BrClK₆O₂ (Cmmm), neutral interstitial helium atom, 30-site supercell, all Δμ = 0 relative to the elemental phases by DFT (PBEsol) -> ΔEf 0.21 eV
AsBa₄Se₂ (Cmcm) by MACE-MPA-0 (machine-learned potential) -> cell volume per atom 39.7 Å^3/atom
MnNi₅RhTa (Pmmm) by DFT-LDA (remark: doubtful: it includes the strain energy of another functional's geometry) -> ΔE_mix vs. P4/mmm TaMnRh₆ and P4/mmm TaMnNi₆ 7.819 meV per atom
Ag2CdSiS2Se2 (C2), Zn substituting for Ag, 1 in 8 by DFT (PBEsol) -> substitution energy 0.11 eV